Calculated properties

Crystal & Symmetry & System & Theory & Remark & Result \\
\hline
reactant complex of the gas-phase abstraction Pt(CH3)2(cod) + O → Pt(CH2)(CH3)(cod) + OH & - & triplet; cod: 1,5-cyclooctadiene & ωB97X-D3(BJ) & - & ΔS with respect to the free reactants at 298 K and 1 bar -116.4 J/(mol K); r(Pt–O) for the extra bond linking the two reactants 2.10 Å; MBO of the extra Pt–O bond between the two reactants 0.74; total Hirshfeld charge of the reactant 1 fragment 0.28 e; integrated spin density on the atoms of reactant 1 0.72 \\
wurtzite BeO & P63mc & Ir on Be's site & HSE06 hybrid DFT & - & minimum Ir–O interatomic distance in charge state -3 1.98 Å; distance of the Ir atom from the lattice site, charge -3 0.55 Å; minimum Ir–O interatomic distance in charge state -5 2.17 Å; distance of the Ir atom from the lattice site, charge -5 0.06 Å \\
hydroxylated monoclinic HfO2(-111), with 2.3 terminal OH and 2.3 bridging OH per nm² & - & reaction O-H* + HfCl4 → O-HfCl3* + HCl (first ligand exchange), 1.31 nm² cell & rev-vdW-DF2//r²SCAN+rVV10 & r2SCAN+rVV10 missed its lab check on barriers & overall energy barrier including desorption (largest rise from any state to a later one) 1.06 eV \\
a-Ta$_2$O$_5$ functionalized with OH at 4.7 groups/nm² & - & Cl atom (bonded to Mo; accepting an H bond from O; Cl-Mo 2.42 Å) of intact adsorbed MoO2Cl2, θ = 0.79 nm⁻² & r²SCAN ΔSCF on r²SCAN+rVV10 geometries & its lab check passed, but had no case like this; one small patch, and a learned potential made the glass; the surface is metastable, as it has a lower form & Cl 2p3/2 core ionization energy (relative to the vacuum level of the surface with no adsorbate, calibrated using one experimental peak) 202.82 eV \\
cubic BN & - & substitutional vanadium impurity at the boron site, charge +1, spin 1/2, about D2d symmetry, nucleus: N with 3 B at 1.55 to 1.57 Å and 1 V at 1.79 Å, 1.79 Å from the atom with the most spin, mean of 4 alike & DD-PBE0 on HSE06 geometries & - & isotropic part of the nitrogen-14 hyperfine tensor -4.17 MHz; axial part b of the ¹⁴N hyperfine interaction (A∥ = a$_{iso}$ + 2b) 1.02 MHz; ¹⁴N NQCC -1.28 MHz; net spin within the atom's Voronoi cell 0.000 electrons \\
amorphous InGaZnO$_4$ with an amorphous Al$_2$O$_3$ overlayer & - & O vacancy with added H and F (charge +2; 0.6 Å into the amorphous InGaZnO4 from the interface; nearest its centre are F at 1.1 Å, Al at 1.8 Å and H at 2.1 Å) in a stack & PBEsol on HSE06 geometries & atoms' shifts narrowly missed their lab check; one small model of the interface; includes a wider rearrangement of the stack; an unsure alignment & defect-induced Al 2p BE shift in the initial-state approximation (one atom, 1.8 Å from the defect center) 0.92 eV; defect-induced O 1s BE shift in the initial-state approximation (one atom, 2.3 Å from the defect center) 0.49 eV; defect-induced Ga 2p BE shift in the initial-state approximation (one atom, 2.3 Å from the defect center) 0.54 eV; defect-induced O 1s BE shift in the initial-state approximation (one atom, 2.4 Å from the defect center) 0.38 eV; defect-induced O 1s BE shift in the initial-state approximation (one atom, 2.6 Å from the defect center) 0.34 eV; initial-state ΔBE(O 1s) due to the defect (single atom, lower ΔBE of 2 site types 2.7 Å from defect center) 0.38 eV \\
hexagonal TaSi$_2$ & P6$_2$22 & freestanding 1.09 nm thick membrane with (0001) surface orientation, made, 5-layer slab at 300 K, current in the [11$\bar{2}$0] direction & PBEsol on rescaled r²SCAN geometries & not checked against measurements & Sharvin conductance per unit width with E$_F$ shifted by -0.2 eV 8.00 G₀/nm; Sharvin conductance per unit width with E$_F$ shifted by -0.1 eV 8.87 G₀/nm; Sharvin conductance per unit width with E$_F$ shifted by +0.1 eV 9.56 G₀/nm; Sharvin conductance per unit width with E$_F$ shifted by +0.2 eV 8.48 G₀/nm \\
dissociation of adsorbed cyclo[C(CH$_2$CH$_3$)(SiH$_2$)CHCHCHCH] into adsorbed EtCp and SiH$_2$ on the Co/Si-terminated (110) surface of CoSi$_2$ & - & - & RPBE//rev-vdW-DF2 & - & barrier height from the adsorbed reactant to the transition state 0.57 eV \\
α-quartz SiO2 & P3221 & Tc on Si's site, net spin 2 μB at charge +1 and 1 μB at charge 0 & HSE06 hybrid DFT & the spin is unsure; such energies were too low in their lab check & vertical emission energy for radiative electron capture at charge state +1 3.19 eV; vertical excitation energy from the defect level to the CBM, initial charge state 0 5.58 eV; vertical PL energy, valence band hole captured by the defect at q = 0 2.24 eV; vertical absorption energy for exciting a valence band electron to the defect at charge +1 4.63 eV \\
ferroelectric Pca2_1 Hf$_{0.5}$Zr$_{0.5}$O$_2$(001) film sandwiched between O-terminated IrO$_2$(100) electrodes under short-circuit conditions & - & 8 cation planes thick, ordered alloy, rutile IrO2 strained to fit the film, abrupt single-domain model, polarization counted from cubic fluorite, with 1 O added for each outermost cation at its top interface, polarized toward the top interface, at the interface that the polarization points away from & r²SCAN+rVV10 & not checked against measurements & interfacial Zr–O contact density (Zr in the film, O in the electrode) 5.0 per nm²; shortest contact distance between film Zr and electrode O atoms 2.24 Å; average contact length d$_{avg}$ from zirconium in the film to oxygen in the electrode 2.43 Å; interfacial Zr–Ir contact density (Zr in the film, Ir in the electrode) 6.3 per nm²; shortest contact distance between film Zr and electrode Ir atoms 2.98 Å; average contact length d$_{avg}$ from zirconium in the film to iridium in the electrode 3.36 Å \\
bulk InSb (F-43m) in which 3.12% of the antimony sites are occupied by silicon (impurity density 4.5×10²⁰ cm⁻³) & - & periodic dopant array, charge state q = 0, cell fixed to the undoped r2SCAN+rVV10 lattice, no SOC & LAK on r²SCAN geometries & not checked against measurements & energy difference between the valence band edge and the Fermi level (E$_v$ − E$_F$) 0.196 eV; Fermi level position below the conduction band minimum 0.541 eV \\
amorphous In-Zn-O with In:Zn = 5:1 & - & O atom (bonded to 4 In; 2.10 Å from the defect) at an O vacancy (charge +2; the missing O was bonded to 4 In; nearest metals In at 2.3 Å, In at 2.7 Å, In at 2.7 Å, In at 2.8 Å and In at 3.4 Å) & r2SCAN meta-GGA & not checked against measurements; a learned potential made the glass; without the cell's charged background, about 0.2 eV higher per unit of positive charge; with the core hole its sign may differ & O 1s binding energy shift without final-state effects, relative to the O average in the defect-free film 0.77 eV; initial-state O 1s core-level binding energy shift relative to the same atom in the defect-free structure 0.48 eV \\
amorphous Ga-Zn-O with Ga:Zn = 1:1 & - & O atom (bonded to 1 Ga and 2 Zn; to 2 Ga and 1 Zn without the defect; 2.36 Å from the defect) at an O vacancy (charge +2; the missing O was bonded to 2 Ga and 1 Zn; nearest metals Ga at 1.6 Å, Ga at 2.0 Å, Zn at 2.0 Å, Zn at 3.0 Å and Zn at 3.4 Å) & r2SCAN meta-GGA & such values missed their lab check; a learned potential made the glass; includes a lasting rearrangement of the glass & ¹⁷O NMR quadrupolar coupling parameter C_Q 4.93 MHz; asymmetry η$_Q$ of the quadrupole coupling tensor 0.28 \\
gaseous CHF2Cl & - & name: chlorodifluoromethane & binary-encounter-Bethe (BEB) theory on G0W0 levels//ωB97X-D3(BJ) & not checked against measurements & electron collisional ionisation rate coefficient in a Maxwellian plasma with kT_e = 2 eV 5.4e-17 m³/s; electron collisional ionisation rate coefficient in a Maxwellian plasma with kT_e = 3 eV 6.5e-16 m³/s; electron collisional ionisation rate coefficient in a Maxwellian plasma with kT_e = 5 eV 5.8e-15 m³/s; electron collisional ionisation rate coefficient in a Maxwellian plasma with kT_e = 10 eV 3.8e-14 m³/s \\
amorphous Ga-Zn oxide (Ga:Zn = 5:1) & - & Ga atom (bonded to 5 O; 3.78 Å from the defect) at an O vacancy (charge 0; the missing O was bonded to 3 Ga; nearest metals Ga at 1.4 Å, Ga at 1.6 Å, Ga at 2.6 Å, Ga at 3.3 Å and Ga at 3.3 Å) & r2SCAN meta-GGA & not checked against measurements; a learned potential made the glass; includes a lasting rearrangement of the glass; with the core hole its sign may differ & Ga 1s binding energy shift without final-state effects, relative to the Ga average in the defect-free film 0.15 eV; initial-state Ga 1s core-level binding energy shift relative to the same atom in the defect-free structure 0.04 eV \\
Ge & - & nitrogen-silicon pair (N$_\text{Ge}$–Si$_\text{Ge}$), at the measured lattice, charge 0, spin 1/2, about Cs symmetry, nucleus: Ge with 4 Ge at 2.45 Å, 4.0 Å from the atom with the most spin & PBEsol on HSE06 geometries & - & net spin within the atom's Voronoi cell 0.033 electrons \\
one additional S atom incorporated in an amorphous TiSi matrix & - & averaged over structural models & r2SCAN meta-GGA & not checked against measurements; a site's energy may be too low, if the glass itself settled; a most stable site has a host atom moved to another place, and a lower one may have been missed; a learned potential made the glass & zero-point correction to the solution energy at the most stable site (from triplet S2 gas) 0.04 eV \\
Si & - & tin-nickel pair (Sn$_\text{Si}$–Ni$_\text{i}$), charge +1, spin 1/2, about Cs symmetry, nucleus: Ni with 5 Si at 2.26 to 2.38 Å and 1 Sn at 2.52 Å, part of the defect and with the most spin & HSE06 hybrid DFT & transition-metal guests' couplings missed their lab check; sensitive to the k-mesh; much of the isotropic part may be the PAW potential's error; the orbital term is left out, and may be large & principal component of A(⁶¹Ni) with the smallest absolute value 3.74 MHz; principal component of A(⁶¹Ni) with the second-largest absolute value 3.78 MHz; ⁶¹Ni A-tensor principal value of greatest magnitude 138 MHz; core-polarization component of the isotropic ⁶¹Ni HFCC 45.1 MHz \\
amorphous Ga-Zn-O with Ga:Zn = 1:2 & - & O atom (bonded to 2 Ga and 1 Zn; 3.81 Å from the defect) at an O vacancy (charge +2; the missing O was bonded to 1 Ga and 2 Zn; nearest metals Zn at 2.1 Å, Zn at 2.1 Å, Ga at 2.5 Å, Zn at 2.9 Å and Zn at 3.3 Å) & r2SCAN meta-GGA & such values missed their lab check; a learned potential made the glass; includes a lasting rearrangement of the glass & ¹⁷O NMR quadrupolar coupling parameter C_Q 5.56 MHz; asymmetry η$_Q$ of the quadrupole coupling tensor 0.22 \\
Hf$_{0.5}$Zr$_{0.5}$O$_2$ with the monoclinic P21/c structure, Lu acceptors on 6.25% of the cation sublattice, O-site vacancies (1.56%) providing charge compensation & - & epitaxial constraint: polar phase (111), biaxial strain 0%, orientation of lowest energy for this phase, 1 SQS, Hf$_{15}$Zr$_{15}$Lu$_2$O$_{63}$ & DFT (PBEsol) & not checked against measurements; the monoclinic phase is strongly distorted & ΔE vs. polar Pca21 film 32.8 meV per formula unit \\
the gas-phase dissociative electron attachment e⁻ + InMe2(NEtMe) → InMe(NEtMe)⁻ + CH3 & - & - & CCSD(T)//ωB97X-D3(BJ) & not checked against measurements & thermochemical onset at 0 K 1.07 eV \\
heavily Cd-doped 4H-SiC (P6_3mc) with 2.78% substitution on the C sublattice (1.3×10²¹ cm⁻³) & - & ordered neutral h-site dopants, 4 Si neighbors, undoped-host lattice (r2SCAN), site sym. 3m, w/o SOC & TASK on r²SCAN geometries & not checked against measurements; another form is close in energy, and other methods may prefer it & doping-induced valence band edge shift (aligned at the host cores) -0.157 eV; Bloch spectral weight of the VB edge 83 %; atom-projected weight of Cd at the valence band edge E$_V$ 0.5 %; CBM energy of the doped crystal relative to the pristine CBM, after alignment at the host cores 0.093 eV; conduction-band-edge spectral weight after doping 80 %; cadmium character of the conduction band edge 9.5 % \\
zircon-type ZrSiO$_4$ & - & boron at an interstitial site & DD-RSH-CAM & a lower state may be missing; this method missed its lab check & maximum stable charge state, q$_{max}$ 3 e; minimum stable charge state -3 e \\
N vacancy complexed with H near the interface of coherently strained Al$_{0.25}$Ga$_{0.75}$N on GaN(0001) & - & 1.0 Å into the Al0.25Ga0.75N from interface 1, the Ga face, (0001), of GaN against Al0.25Ga0.75N & HSE06 hybrid DFT & one site in one model & net magnetic moment (spin only) in charge state +1 1 μB; nearest-neighbor distance of the H atom, to Ga, charge state +1 1.773 Å; q$_{IAO}$(H), charge state +1 -0.14 e; largest atomic Hirshfeld spin population, on Ga, charge state +1 0.22 μB \\